Simulation summary

1. Cd2SiTe4 in No. 121: r2SCAN+rVV10 shifted to the HSE06 gap calculated offset of the absorption onset above the band gap 0.18 eV, direct absorption edge (α = 10 μm⁻¹) 2.84 eV, α_dir(589 nm) 0.00 per μm, ideal solar conversion efficiency of a 0.5 micron thick PV cell without phonon-assisted absorption 11.2 %
2. C12H12BIN2O3 in No. 2: r2SCAN+rVV10 B-site Vzz 3.06 ×10²¹ V/m², EFG asymmetry (B) 0.31, magnitude of the B quadrupole coupling constant 3.01 MHz, highest-frequency B NQR line 1.53 MHz, I-site Vzz 105 ×10²¹ V/m², EFG asymmetry (I) 0.06
3. Sc2ZrPd4Si4 in No. 71: r²SCAN number of electrons in occupied 3d states per Sc atom 1.9, centre of gravity of the occupied Sc 3d states with respect to the Fermi energy -2.27 eV, number of electrons in occupied 4d states per Zr atom 3.1, centre of gravity of the occupied Zr 4d states with respect to the Fermi energy -2.12 eV, number of electrons in occupied 4d states per Pd atom 9.2, centre of gravity of the occupied Pd 4d states with respect to the Fermi energy -4.10 eV
4. Na3Ni2CoO6 in No. 12: HSE06 calculated energy band gap 1.26 eV